DFT results

[r2SCAN] NbO15Ta5 [P1, No. 1]: electron effective mass = 2.75 electron masses
[r2SCAN] Cd3Nb2P4 [P-43m, No. 215], aluminum atom occupying a cadmium lattice site (AlCd), 1 of 12 replaced: lattice constant a = 5.817 Å, mean distance from the doped site to its 4 nearest neighbours = 2.388 Å, change in volume per atom = -1.105 %
[PBEsol] delta-NW (11-20) [P-6m2, No. 187], film thickness 5.7 Å: work function = 4.49 eV; vs lab value: NW (phase not stated): work function 5 eV
[PBE] KS [P-62m, No. 189]: volume = 31.5 Å³ per atom